## B2AsSb (P-4m2, No. 115), at a pressure of 8 GPa
PET-OMat-S (machine-learned potential) results
volume: 15 Å³/atom